{"formula": "Li2CaNpS4", "sg": "I-4m2", "xc": "r²SCAN", "atomic volume [Å³ per atom]": 21.0}